PBEsol run on Ru2CuAl3 [P4/nmm], (100) facet, thickness t = 4.2 Å finished: surface energy per unit area = 2.1 J m⁻²
HISS run on Ba3MgGe2 [Ibam], (100) surface, 11.5 Å film (remark: doubtful: it includes the strain energy of another functional's geometry) finished: surface energy per unit area = 0.7 J m⁻²
HSE06 run on Mo4BSi [P4/mcc], (101) surface, 3.7 Å film (remark: doubtful: it includes the strain energy of another functional's geometry) finished: surface energy per unit area = 2.6 J m⁻²
r²SCAN run on MgBe2P2 [P-3m1], (11-20) surface, 12.7 Å film finished: surface energy per unit area = 0.9 J m⁻²
r²SCAN run on WAg [Cmme], (010) facet, thickness t = 8.9 Å finished: surface energy per unit area = 1.9 J m⁻²
PBEsol run on LaRhCuZn [R3m], (11-20) facet, thickness t = 6.4 Å finished: surface energy per unit area = 1.3 J m⁻²
PBEsol run on Sr2IrZn [R3m], (11-20) facet, thickness t = 19.5 Å finished: surface energy per unit area = 0.8 J m⁻²
HSE06 run on BaCoAuP [P4/nmm], (100) facet, thickness t = 7.6 Å (remark: doubtful: it includes the strain energy of another functional's geometry) finished: surface energy per unit area = 0.9 J m⁻²
PET-MAD-S 1.6 (machine-learned potential) run on SnC (tin monocarbide) [R-3m], (11-20) facet, thickness t = 3.5 Å finished: surface energy per unit area = 0.6 J m⁻²
r2SCAN+SOC run on NbTi5C6 [C2/m], (010) facet, thickness t = 13.8 Å (remark: doubtful: it includes the strain energy of another functional's geometry) finished: surface energy per unit area = 3.8 J m⁻²
r2SCAN+SOC run on Sr2CaAu [Pnma], (010) surface, 10.3 Å film (remark: doubtful: it includes the strain energy of another functional's geometry) finished: surface energy per unit area = 0.4 J m⁻²
PBEsol run on CdO [Pm-3n], (111) surface, 5.4 Å film finished: surface energy per unit area = 0.6 J m⁻² [experiment: CdO (Fm-3m): mean surface energy 0.5 J/m² (rough surface enthalpy from heat of dissolution of powder, heat of solution calorimetry)]